Calculated properties

- CaCuBN (P4/nmm): DFT-LDA formation energy from the elements -0.85 eV/atom
- AuAg₄ (I4/m): mBEEF formation energy from the elements -0.05 eV/atom
- CaZr₂Ni₂ (I4/mmm): PET-OMat-S (machine-learned potential) formation energy from the elements -0.17 eV/atom
- SrAgAsO4 (Cmcm): r2SCAN meta-GGA formation energy from the elements -1.81 eV/atom
- IrNiSi₂ (Pmc2₁): MACE-MPA-0 (machine-learned potential) formation energy from the elements -0.59 eV/atom
- TaMn (Pm3̄m): r2SCAN meta-GGA formation energy from the elements -0.13 eV/atom
- Mg₂AuZn₃ (R3̄m): BLYP formation energy from the elements -0.30 eV/atom
- Rb₂PdF₂I₂ (Pmm2): DFT (PBEsol) formation energy from the elements -1.60 eV/atom
- HfZrCB (P4/mmm): RPA@r²SCAN formation energy from the elements -0.69 eV/atom
- TiPt₃ (I4/mmm): HSE06 hybrid DFT formation energy from the elements -0.96 eV/atom
- VRuRhPt (Pmmm): r2SCAN meta-GGA formation energy from the elements -0.41 eV/atom
- TaTiMo₃ (I4mm): HSE06 hybrid DFT formation energy from the elements -0.13 eV/atom